Calculated properties

t-phase Hf0.5Zr0.5O2 (P42/nmc) with 6.25% Gd (cation-site basis) and 1.56% compensating O vacancies (O-site basis), film constrained in plane to the (001) net of the polar phase, biaxially strained by -1%, own lowest-energy orientation, alloy modeled by one Hf15Zr15Gd2O63 SQS by HSE06 on r2SCAN+rVV10 geometries (remark: not checked against measurements; the tetragonal cell is distorted, and is tetragonal only on average; 4f levels left out) => ΔE_HOMO relative to the polar Pca2_1 film, aligned at the anions -0.08 eV, CBO with respect to the polar Pca21 film, aligned at the anions 0.75 eV
antipolar orthorhombic (Pbca) ZrO2, clamped to the polar phase's (111) plane at -1% biaxial strain, in its own lowest orientation by HSE06 on r2SCAN+rVV10 geometries (remark: not checked against measurements) => ΔE_HOMO relative to the polar Pca2_1 film, aligned at the anions -0.13 eV, CBO with respect to the polar Pca21 film, aligned at the anions -0.16 eV
t-phase HfO2 (P42/nmc) with 3.12% Mg (cation-site basis) and 1.56% compensating O vacancies (O-site basis), film constrained in plane to the (111) net of the polar phase, biaxially strained by +3%, own lowest-energy orientation, alloy modeled by one Hf31MgO63 SQS by HSE06 on r2SCAN+rVV10 geometries (remark: not checked against measurements; the tetragonal cell is distorted, and is tetragonal only on average) => ΔE_HOMO relative to the polar Pca2_1 film, aligned at the anions 0.00 eV, CBO with respect to the polar Pca21 film, aligned at the anions 0.35 eV
tetragonal (P42/nmc) ZrO2 with Y on 6.25% of the cation sites and compensating vacancies on 1.56% of the O sites, clamped to the polar phase's (001) plane at -2% biaxial strain, in its own lowest orientation, one quasi-random Zr30Y2O63 cell by HSE06 on r2SCAN+rVV10 geometries (remark: not checked against measurements) => ΔE_HOMO relative to the polar Pca2_1 film, aligned at the anions -0.07 eV, CBO with respect to the polar Pca21 film, aligned at the anions 0.67 eV
HfO2 (T phase, P42/nmc symmetry), on a (001) polar-phase template at -3% epitaxial strain, each phase in its own minimum-energy orientation by HSE06 on r2SCAN+rVV10 geometries (remark: not checked against measurements) => ΔE_HOMO relative to the polar Pca2_1 film, aligned at the anions -0.12 eV, CBO with respect to the polar Pca21 film, aligned at the anions 0.05 eV
Sc-doped monoclinic Hf0.5Zr0.5O2 (P21/c) with Sc on 6.25% of cation sites and charge-compensating vacancies on 1.56% of O sites, film constrained in plane to the (001) net of the polar phase, biaxially strained by +1%, own lowest-energy orientation, alloy modeled by one Hf15Zr15Sc2O63 SQS by HSE06 on r2SCAN+rVV10 geometries (remark: not checked against measurements) => ΔE_HOMO relative to the polar Pca2_1 film, aligned at the anions -0.06 eV, CBO with respect to the polar Pca21 film, aligned at the anions 0.01 eV
monoclinic (P21/c) ZrO2 with Mg on 3.12% of the cation sites and compensating vacancies on 1.56% of the O sites, clamped to the polar phase's (111) plane at +3% biaxial strain, in its own lowest orientation, one quasi-random Zr31MgO63 cell by HSE06 on r2SCAN+rVV10 geometries (remark: not checked against measurements; the polar phase is strongly distorted) => ΔE_HOMO relative to the polar Pca2_1 film, aligned at the anions -0.17 eV, CBO with respect to the polar Pca21 film, aligned at the anions -0.18 eV